BaCdSiSe₄ (Ama2) was studied in r²SCAN+rVV10, where its magnetic moment equals 0.0 μ_B/atom.

Within HSE06, Li₂Ba(O₂)₂ (C2/c) is found to have a magnetic moment of 0.0 μ_B/atom.

Within r2SCAN, La₇Ti₈Sb₈O₄₅(BO₃) (P3) is found to have a magnetic moment of 0.0 μ_B/atom.

Sc2MoSi2 (P4/mbm) was studied in r2SCAN, where its magnetic moment equals 0.0 μ_B/atom.

Within r²SCAN+rVV10, CsHf2PTe2 (P-3m1) is found to have a magnetic moment of 0.0 μ_B/atom.

Within r²SCAN+rVV10, lead(II) metasilicate (PbSiO₃) (C2/c) is found to have a magnetic moment of 0.0 μ_B/atom.

Within r2SCAN, Hf₂SbAs (P6̄m2) is found to have a magnetic moment of 0.0 μ_B/atom.

Within r2SCAN, Li₄Sr₂CaSi₂N₆ (Cm) is found to have a magnetic moment of 0.0 μ_B/atom.